Au₇Zn in Fm-3m, lithium incorporated on the zinc sublattice, substitution level 1/4 by SCAN+rVV10 (remark: doubtful: it includes the strain energy of another functional's geometry) → substitution energy E_sub -1.02 eV
VCoPtPd in I-4m2 by SevenNet-l3i5 (machine-learned potential) → elastic stiffness constant C11 196.4 GPa, elastic stiffness constant C12 221.2 GPa, elastic stiffness constant C13 162.4 GPa, elastic stiffness constant C33 256.9 GPa, elastic stiffness constant C44 71.57 GPa
SrZnAsF(1 0 0) surface in P4/nmm, 6.1 Å thick by HSE06 → electron affinity (EA) 2.64 eV
V₂W₃N₅ in P-6m2, neutral vanadium-site vacancy, supercell of 40 atoms by r²SCAN → mean radial displacement of the defect's first coordination shell (positive outward) 0.070 Å, maximum host-atom displacement Δr_max 0.134 Å